Within rev-vdW-DF2, the reaction Ru(cymene)(tmm)* → Ru(CH2C(CH)CH2)(cymene)* + H* on Ru(0001) precovered with 1.9 tmm per nm² (1.59 nm² cell, cymene: p-cymene, tmm: trimethylenemethane) (remark: this method missed its lab check on clean surfaces' barriers; the barrier may be too low, as DFT didn't follow the whole path) is found to have a transition-state energy relative to the adsorbed reactant of 0.38 eV.

the dissociation of adsorbed H<sub>2</sub>O<sub>2</sub> into adsorbed OOH and H on O-precovered Mo(110) (10.7 O atoms per nm²) (surface cell area 1.12 nm²) was studied in harmonic transition-state theory on rev-vdW-DF2 (remark: this method missed its lab check on clean surfaces' barriers; the layer has a lower arrangement that the search missed; any barrier to entering the layer is left out; only an estimate, as no saddle converged), where its log10 of the reactive sticking probability at 300 °C, assuming no blocking by the layer equals -2.6.

Within optB88-vdW on rev-vdW-DF2 geometries, an ordered monolayer of the alcohol C10H5F17O (R-OH → RO* + ½ H2, R = 1H,1H,2H,2H-perfluorodecyl) on bare (111)-oriented rhodium surface (remark: not checked against measurements; a small difference, which magnifies errors) is found to have a ΔE<sub>rxn</sub> per additional molecule for a coverage change from 2.30 to 2.68 nm⁻² (exothermic if negative) of -2.4 eV and a ΔE<sub>rxn</sub> per additional molecule for a coverage change from 2.68 to 3.22 nm⁻² (exothermic if negative) of -1.3 eV.

The rearranged defect that replaces one Ti with B in TiSi<sub>2</sub> (Cmcm, no. 63) was studied in r²SCAN, where its relaxation volume V<sub>rel</sub> calculated with a supercell of 216 lattice sites equals -3.3 Å³, its separation between the defect atom and its nearest Si neighbour equals 2.01 angstrom and its Bader net charge of the boron atom forming the defect equals -1.96 e.

Within DD-r2SCAN, a defect pair of chlorine replacing oxygen and the oxygen vacancy in cuprite Cu<sub>2</sub>O (lowest formation energy configuration for each q) (remark: not checked against measurements) is found to have an acceptor level (0/−) above E<sub>v</sub> of 1.15 eV, a pressure coefficient of the energy separation from the VBM up to the (0/-1) level of -10 meV/GPa and a pressure coefficient of E<sub>C</sub> − ε(0/-1) of 31 meV/GPa.

A defect pair of silicon replacing lanthanum and strontium replacing lanthanum in hexagonal La<sub>2</sub>O<sub>3</sub> (P-3m1, no. 164) (defect charge +1, electron spin 1/2, point symmetry ~C1) was studied in PBEsol on HSE06 geometries (remark: a lower, rearranged state exists), where its integrated spin density summed over all La sites equals -0.01 electrons, its integrated spin density summed over all O sites equals 1.00 electrons, its integrated spin density summed over all Si sites equals 0.00 electrons and its integrated spin density summed over all Sr sites equals 0.00 electrons.

the deprotonation of [Ca(C<sub>6</sub>H<sub>4</sub>O<sub>2</sub>)(H<sub>2</sub>O)<sub>6</sub>] to [Ca(C<sub>6</sub>H<sub>4</sub>O<sub>2</sub>)(OH)(H<sub>2</sub>O)<sub>5</sub>]⁻ and H⁺ in aqueous solution (ligand, in any protonation state: catecholate) was studied in PBE0-D3(BJ)/SMD//B3LYP-D4 with no outer waters and a literature proton hydration energy (remark: the same calculation in ωB97M-V/SMD missed its lab check; the method's mean absolute error on like measurements is 4.1 log units), where its −log K<sub>a</sub> at 25 °C equals 18.2.

the GeH(GeH<sub>3</sub>)(OH)-H + H<sub>2</sub>O<sub>2</sub> reaction (Ge–H oxidation, aqueous, Ge cluster model) (reactants plus 3 explicit H2O, etchant conc. 1 M, multistep oxidative route) was studied in ωB97M-V/SMD//B3LYP-D4 (remark: this method missed its lab check; the change with temperature is unreliable; ωB97M-V's barriers for Ge and SiGe are far above those from measured etch rates), where its Gibbs free energy barrier at 80 °C (largest rise from the reactants or any preceding minimum) equals 164.4 kJ mol⁻¹ and its decadic logarithm of the Eyring–Polanyi rate per bond in s⁻¹ at 80 °C with etchant at 1 mol dm⁻³ equals -11.4.